Calculated properties

formula	case	method	remark	result
cyclo[C(C(C)(CH3))CHCHC(CH3)CHCH]* + O* → cyclo[C(C(C)(CH3))CHCHC(CH2)CHCH]* + OH* on Ru(0001)	-	harmonic transition-state theory on rev-vdW-DF2	this method missed its lab check on barriers	log10(kf/s⁻¹) at 200 °C, per site at unit coverages -3.0; log10(kf/s⁻¹) at 300 °C, per site at unit coverages -0.2; log10(kf/s⁻¹) at 400 °C, per site at unit coverages 1.7; base-10 logarithm of the per-site reverse rate constant in s⁻¹ at 300 °C and unit coverages 3.2
clean (110) surface of molybdenum	reaction SiMe2(C2H4CF3)(NMe2) → C7H15F3NSi* + H* (by C-H scission; SiMe2(C2H4CF3)(NMe2) = (dimethylamino)dimethyl(3,3,3-trifluoropropyl)silane), 1.12 nm² cell, gas at 10 Pa	transition-state theory on r²SCAN+rVV10	this method missed its lab check on sticking probabilities; assumes that the H is carried off	log10 of the net rate per site in s⁻¹ at 150 °C, for this reaction in the absence of competing ones 4.3; log10 of the net rate per site in s⁻¹ at 250 °C, for this reaction in the absence of competing ones 4.2; log10 of the net rate per site in s⁻¹ at 350 °C, for this reaction in the absence of competing ones 4.2; log10 of the net rate per site in s⁻¹ at 450 °C, for this reaction in the absence of competing ones 4.0
bare C54-TiSi2(001)	C atom (bonded to 3 H and Si; one of 3 alike) of intact adsorbed SiHMe3, coverage 0.64 per nm²	r²SCAN ΔSCF on r²SCAN+rVV10 geometries	not checked against measurements; the thin slab distorts; the surface is metastable, as it has a lower form; at best metastable, as a reacted form is lower; the hole is probably overscreened in this small cell	core-level C 1s binding-energy shift (relative to C bonded to 3 H and Si in gaseous SiHMe3, after adding the adsorbate-free surface's work function) -1.13 eV; final-state (screening) part of the C 1s shift (relative to C bonded to 3 H and Si in gaseous SiHMe3, after adding the adsorbate-free surface's work function) -1.75 eV
atomic H adsorbed on Ge(100)-(2×1), with one H on each dimer atom	coverage 0.78 per nm², reacted: H2 (with H from the surface, unbound)	HSE06-D3//r²SCAN+rVV10	not checked against measurements; other products may be lower	reaction energy for chemisorption from the gas, with reaction at the surface (negative = exothermic) -1.46 eV
surface step Al(C2H5)3* + RhF6* → Al(C2H5)3F* + RhF5* on the Al/Rh-terminated (110) face of RhAl	-	rev-vdW-DF2	this method puts whole depositions too far uphill; a bond is so stretched that an adsorbate may be little more than its pieces	energy change of the surface reaction, each species adsorbed on its own -3.82 eV
low-density a-InGaZnO4 (ρ = 4.75 g/cm³)	O atom (bonded to 2 In and 1 Ga; 2.86 Å from the defect) at an O vacancy holding one H (charge -1; as H on metal; the missing O was bonded to 2 In and 1 Ga; nearest metals Ga at 1.9 Å, In at 2.0 Å, In at 3.1 Å, Zn at 3.1 Å and In at 3.8 Å)	r2SCAN	such values missed their lab check; a learned potential made the glass; it may ionize in a larger cell; metals trap two of the electrons, and in HSE06 such forms are almost never as stable as charge +1	C_Q (e²qQ/h) of ¹⁷O 5.28 MHz; asymmetry parameter of the nuclear quadrupole interaction 0.33
Al(N(CH3)2)Br2 adsorbed on Al-terminated Al3Ta(110)	-	r²SCAN+rVV10//rev-vdW-DF2	the same calculation in rev-vdW-DF2 missed its lab check on binding energies	adsorption free energy in the harmonic approximation at 200 °C and 10 Pa -1.52 eV; adsorption free energy in the harmonic approximation at 300 °C and 10 Pa -1.23 eV; adsorption free energy in the harmonic approximation at 400 °C and 10 Pa -0.94 eV
CH3NH2* → CH3* + NH2* on the Si-terminated TiSi(210) surface (b < c < a)	-	r²SCAN+rVV10//rev-vdW-DF2	not checked against measurements	energy change of the surface reaction, each species adsorbed on its own 0.01 eV
unsupported 8-cation-layer slab model of the (110) surface of cubic fluorite CeO2 (Fm-3m)	with 1 NH3 taken up on each face per 42 Å² cell	LDA on r²SCAN+rVV10 geometries	not checked against measurements; sensitive to the arrangement of H	magnitude of the vacuum-level offset between the two faces 0.00 eV
methylated amorphous SiO2 (a model of SiOCH), with 2.8 Si-CH3 and 1.4 OH per nm²	tetrakis(dimethylamido)hafnium adsorbed, 1.45 nm² cell, gas at 10 Pa	transition-state theory on HSE06-D3(BJ)//r²SCAN+rVV10	not checked against measurements; one patch of a glass that a learned potential made; the slab may have a lower form	log10 θ_mol,eq (fractional, non-reactive) at 250 °C -7.8
Ca-substituted m-phase Hf0.5Zr0.5O2 (P21/c) with a Ca cation fraction of 3.12% and a compensating O-vacancy fraction of 1.56%	clamped to the polar phase's (001) plane at -1% biaxial strain, in its own lowest orientation, one quasi-random Zr16Hf15CaO63 cell	r²SCAN+rVV10	-	effective coordination number of O 3.4; average bond distance of O to its bonded neighbors 2.124 Å
the gas-phase dissociative ionization e⁻ + SiClBrI2 → SiClI2 + Br⁺ + 2 e⁻	-	PBE0-D3(BJ)//ωB97X-D3(BJ)	not checked against measurements	thermodynamic threshold (T = 0 K) 15.36 eV